Computed values

a collision-limit estimate on ωB97M(2)//PBE0-D3(BJ) gives the gas-phase reaction ZnCl(SMe) → ZnCl + SMe (remark: not checked against measurements) a log10 of an upper bound on the high-pressure rate constant in s⁻¹ (200 °C) of -17.8, a log10 of an upper bound on the high-pressure rate constant in s⁻¹ (300 °C) of -11.6 and a log10 of an upper bound on the high-pressure rate constant in s⁻¹ (400 °C) of -7.3.

transition-state theory on r2SCAN+rVV10 predicts that the reaction O-H* + Ru(dmpd)2 → O-Ru(dmpd)* + Hdmpd (Ru(dmpd)2 = bis(2,4-dimethylpentadienyl)ruthenium) at a full inhibitor layer of acetic acid (bound by AcOH + OH* → C2H3O2* + H2O; 3.4 per nm²), less one molecule per cell, on amorphous SiO2 with 4.1 OH per nm² (1.45 nm² cell, gas at 10 Pa) (remark: not checked against measurements; a lower path may exist; a spectator ligand has slipped on or left its metal; an unconfirmed saddle; one patch of a glass that a learned potential made; the slab has a lower form; with estimated vibrations) has a log10 of the prefactor of the reaction from the adsorbed state in s⁻¹ (250 °C) of 13.5 and a log10 of the rate constant of the reaction from the adsorbed state in s⁻¹ (250 °C) of -6.6.

B3LYP-D4/C-PCM with no outer waters predicts that aqueous [MoO3(C2H4NO2)(OH)]²⁻ (distorted trigonal bipyramidal, singlet, ligand bound by 1 amine N; ligand, in any protonation state: glycinate) has a bond length from Mo to the ligand's amine N of 2.578 Å, a bond length from Mo to oxo of 1.749 Å and a bond length from Mo to hydroxide of 1.926 Å.

r2SCAN+rVV10//rev-vdW-DF2 predicts that the reaction CCCC* → CCC* + C* on Si-terminated NiSi2(111) (remark: not checked against measurements; the surface itself rearranges) has a reaction energy (each species adsorbed separately) of 1.38 eV.

PBEsol on r2SCAN geometries gives copper on a ruthenium site at an antiphase domain boundary lying on (112) in cubic ruthenium aluminide (space group Pm-3m) (fault vector 1/2[11-1], slid laterally off the ideal configuration) (remark: not checked against measurements) a segregation energy (on the site nearest the fault plane, negative if bound) of 0.106 eV.

r2SCAN on r2SCAN+rVV10 geometries gives an F atom (bonded to C, and to Ti of the surface; F-C 1.57 Å, F-surface Ti 2.10 Å; one of 2 alike) of intact adsorbed hexafluorobutadiene on clean (001) face of TiSi2 in the C54 structure (surface coverage 0.64 nm⁻²) (remark: the thin slab distorts; the surface is metastable, as it has a lower form; at best metastable, as a reacted form is lower) a Bader charge of F (ground state) of -0.63 e, a Bader charge of F (with the core hole, counting its charge) of -0.02 e, an adsorbate's gain of Bader electrons with the core hole (which overstates the charge transfer) of 0.83 and a range of the initial-state F 1s shifts over the like atoms (highest less lowest) of 0.38 eV.

HSE06-D3//r2SCAN+rVV10 predicts that H2O adsorbed on bare rutile-phase TiO2(110) (associative (non-dissociative) adsorption at 0.87 nm⁻²) (remark: depends on the slab's thickness) has an adsorption energy (negative if bound) of -1.06 eV.

RPBE on r2SCAN geometries predicts that a Ta-for-Ti substitution in hexagonal pentatitanium trisilicide (space group P63/mcm) (lowest of the nonequivalent sites, elemental-reference or zero-vacancy-energy bounds for the rich limits, equilibrium with other compounds disregarded) (remark: not checked against measurements) has a solution energy (Ti-rich, Ta from bulk Ta) of 0.30 eV and a solution energy (Si-rich, Ta from bulk Ta) of -0.90 eV.

PBE0-D3(BJ) gives the gas-phase reaction Ni(EtCp)2 + H2O → Ni(EtCp)(OH) + EtCpH (remark: not checked against measurements) a reaction enthalpy at 298 K of 94.6 kJ/mol and a reaction entropy at 298 K and 1 bar of 51 J/(mol K).

transition-state theory on HSE06-D3(BJ)//r2SCAN+rVV10 gives the ligand transfer F* + Si(CH3)4 → CH3* + SiF(CH3)3, which hands CH3 to a top Al atom (originally bonded to 5 F) on (11-20) surface of α-AlF3 (surface area of 1.39 nm² per cell) (remark: r2SCAN+rVV10 missed its lab check on barriers) a log10 of the rate constant of crossing the barrier in s⁻¹ (from the adsorbed state, 150 °C) of -1.2, a log10 of the rate constant of crossing the barrier in s⁻¹ (from the adsorbed state, 250 °C) of 1.4 and a log10 of the rate constant of crossing the barrier in s⁻¹ (from the adsorbed state, 350 °C) of 3.2.

r2SCAN+rVV10 predicts that a single Ru adatom on diamond(111), with one H on each top C atom (remark: it has partly or wholly broken a bond of the surface) has a distance to the nearest H atom (at its lowest site) of 1.59 Å, a height above the clean surface's outermost atom (at its lowest site) of 0.91 Å, a Bader charge (at its lowest site) of 0.39 e and a magnitude of its Hirshfeld spin moment (at its lowest site) of 1.87 μB.

rev-vdW-DF2 predicts that AlCl2I on the Al/Ir-terminated (110) surface of IrAl (remark: this method missed its lab check) has an adsorption energy (negative if bound) of -2.71 eV and a formation energy (against Al(s), HCl(g), HI(g) and H2(g)) of -5.61 eV.

ωB97M(2)//PBE0-D3(BJ) gives the gas-phase reaction [InH2(SH)]2 → 2 InH2(SH) (remark: not checked against measurements) a dissociation enthalpy at 298 K of 141.0 kJ/mol.

r2SCAN+rVV10 predicts that Y-substituted Al0.75Sc0.25N in the layered hexagonal phase, kept flat, with Y at 16.7% cation-site occupancy (lattice-matched in plane to wurtzite (0001), biaxially strained by -1%, one SQS supercell (Al28Sc12Y8N48)) has an effective coordination number of N of 3.2 and a mean bond length of N of 1.919 Å.

r2SCAN ΔSCF on r2SCAN+rVV10 geometries gives a Cl atom (in Cl2OW; bonded to W; one of 2 alike) of reacted WOCl4 (split into Cl2OW (on Si) and 2 × Cl (on Si)) on adsorbate-free Si(100) with buckled Si-Si dimers in a p(2×2) arrangement (surface coverage 0.85 nm⁻²) (remark: its lab check passed, but had no case like this; other products may be lower; less sure, as electrons probably drifted into a level that the hole pulls down) a core-level Cl 2p3/2 binding energy (from the vacuum level of the adsorbate-free surface, calibrated to one measured line) of 204.43 eV.

rev-vdW-DF2 predicts that IrO(acac) adsorbed on the Ir(111) surface (acac: acetylacetonate) has a net Bader charge on the adsorbate of -0.38 e, a work function change on adsorption (one adsorbate per 1.03 nm²) of -1.60 eV and a highest harmonic wavenumber of the adsorbate of 3117 cm-1.

CCSD(T)//ωB97X-D3(BJ) gives the gas-phase ion-pair formation e⁻ + Si(iPr)F2 → SiF2⁻ + iPr⁺ + e⁻ (remark: not checked against measurements) a thermochemical threshold energy at 0 K of 8.63 eV.

rev-vdW-DF2 predicts that Zn in place of one Si atom 2.5 Å below the Si-terminated tetragonal MoSi2(112) surface has a height of Zn above the clean surface's top atoms of -2.48 Å, a displacement of Zn from the lattice site of 0.03 Å, a distance from Zn to the nearest Si of 2.41 Å, a distance from Zn to the nearest Mo of 2.61 Å, a Bader charge of Zn of 0.04 e and a largest displacement of a host atom of 0.18 Å.

transition-state theory on rev-vdW-DF2//r2SCAN+rVV10 predicts that the reaction SiH2CH3* + H* → SiH2* + CH4(g) (elimination from an adsorbed fragment; the group's CH3 leaves with the other site's H) at neighbouring atoms of two dimers in one row (Ge-SiH2CH3 and Ge-H) on otherwise H-covered Si(001)-2×1 (2.36 nm² cell) (remark: not checked against measurements) has a log10 of the rate constant of crossing the barrier in s⁻¹ (400 °C) of -4.6, a log10 of the rate constant of crossing the barrier in s⁻¹ (600 °C) of -0.6, a log10 of the rate constant of crossing the barrier in s⁻¹ (800 °C) of 1.9 and a log10 of the rate constant of crossing the barrier in s⁻¹ (1000 °C) of 3.6.

optB88-vdW//rev-vdW-DF2 gives the reaction BOH* → OH* + B* on Mo(110) (remark: the same calculation in rev-vdW-DF2 missed its lab check) an activation barrier from the adsorbed reactant of 1.39 eV.

transition-state theory on optB88-vdW//r2SCAN+rVV10 gives bis(cyclopentadienyl)ruthenium adsorbed on a full inhibitor layer of butylphosphonic acid (bound by BuPO3H2 → PC4H10O3* + ½ H2; 5.6 per nm²) on clean (100) surface of TiN (A = 1.78 nm² per cell) (remark: not checked against measurements; its electronic state is in doubt; with estimated vibrations) a log10 of the rate constant of molecular desorption in s⁻¹ (150 °C) of 10.8, a log10 of the rate constant of molecular desorption in s⁻¹ (250 °C) of 11.9 and a log10 of the rate constant of molecular desorption in s⁻¹ (350 °C) of 12.6.

DFT (r2SCAN) gives (111) cleavage through a layer of substitutional Bi on Al sites in cubic aluminum (space group Fm-3m) (Bi at the cleaved surface after relaxation, Bi areal density 3.63 nm⁻², i.e. 1 per 4 in-plane primitive cells, uncharged cell, interlayer spacing 2.30 Å at the cut) a Bader charge of Bi of -0.47 e, a shortest Bi-Al distance of 3.079 Å and a height of Bi above the outermost host atom of 1.24 Å.

PW6B95-D3(BJ)//ωB97X-D3(BJ) predicts that the ligand redistribution TiF4(g) + SiCl4(g) → TiClF3(g) + SiCl3F(g) (remark: not checked against measurements) has a reaction enthalpy at 298 K of -25.3 kJ/mol.

LAK on r2SCAN geometries gives an O atom (bonded to 1 In, 1 Ga and 2 Zn; 3.41 Å from the defect) at interstitial H (charge -1; as a hydroxyl; nearest metals Zn at 2.5 Å, Zn at 2.5 Å, Zn at 2.6 Å, Ga at 2.7 Å and In at 2.8 Å) in amorphous multicomponent oxide with In, Ga and Zn cations in a mole ratio of 1:1:2 (remark: such values missed their lab check; a learned potential made the glass; metals trap two of the electrons, and in HSE06 such forms are almost never as stable as charge +1; includes a lasting rearrangement of the glass) a quadrupole coupling C_Q of ¹⁷O of 3.60 MHz.